DFT results

compound & space group & method & remark & hole effective mass (harmonic mean over directions) [m_0] \\
\hline
rhombohedral NaO6ScTi2 & R3 & PBEsol+U & doubtful & 2.545 \\